Computed values

* PdTi₅ [Cmmm, #65], (100) surface, slab thickness = 8.7 Å: vdW-DF-cx (remark: doubtful: it includes the strain energy of another functional's geometry) specific surface energy 2.09 J m⁻²
* ZnRu₄V₃ [R3̄m, #166], (112̄0) surface, slab thickness = 10.5 Å: HSE06 (remark: doubtful: it includes the strain energy of another functional's geometry) specific surface energy 2.69 J m⁻²
* InRh₄Mg₅ [P4/mmm, #123], (110) surface, slab thickness = 6.6 Å: HSE06 (remark: doubtful: it includes the strain energy of another functional's geometry) specific surface energy 1.44 J m⁻²
* Zn₄CuAu₂ [R3̄m, #166], (0001) surface, slab thickness = 6.8 Å: HSEsol (remark: doubtful: it includes the strain energy of another functional's geometry) specific surface energy 1.02 J m⁻²